First-principles data

rhombohedral CH$_{6}$BF$_{4}$N$_{3}$ in R3m, rhombohedral
functional: HISS
remark: doubtful
hole effective mass m$_{h}$* harmonically averaged over directions: 3.946 mₑ